First-principles data

When Cu2Al (I4/mmm) is calculated with HSE06, the bulk modulus K is 127 GPa.

When Sc3Ga2N5 (I-4m2) (on the lattice of In3Ga2N5) is calculated with SevenNet-l3i5 (machine-learned potential), the bulk modulus K is 128 GPa.

We ran r2SCAN on double perovskite Ba2CdO6Os and found that its bulk modulus K is 134 GPa.

We ran PBEsol on orthorhombic HfNiSi2 (Cmcm) and found that its bulk modulus K is 175 GPa.